{"compound": "MgCd₂STe₂", "space_group": "Cm", "method": "PBEsol", "lowest zone-center optical phonon frequency (negative if imaginary) [1/cm]": 39.43}
{"compound": "Ti₆BP₂", "space_group": "P-62m", "method": "PBEsol", "lowest zone-center optical phonon frequency (negative if imaginary) [1/cm]": 214.0}
{"compound": "InAu₂SbBi₂", "space_group": "R3m", "method": "r2SCAN", "lowest zone-center optical phonon frequency (negative if imaginary) [1/cm]": 28.35}
{"compound": "TiVC", "space_group": "I-4m2", "method": "PBEsol", "lowest zone-center optical phonon frequency (negative if imaginary) [1/cm]": 199.4}
{"compound": "FeCo₂Ni₂", "space_group": "I4mm", "method": "PET-OMat-S (machine-learned potential)", "lowest zone-center optical phonon frequency (negative if imaginary) [1/cm]": 116.6}
{"compound": "In₂B₂PAs₃", "space_group": "Cm", "method": "PBEsol", "lowest zone-center optical phonon frequency (negative if imaginary) [1/cm]": 14.99}
{"compound": "Cr₅Mn", "space_group": "C2/m", "method": "MEAM (force field)", "lowest zone-center optical phonon frequency (negative if imaginary) [1/cm]": 125.7}
{"compound": "CsRb₂MgBr₅", "space_group": "Immm", "method": "PBEsol", "lowest zone-center optical phonon frequency (negative if imaginary) [1/cm]": 35.69}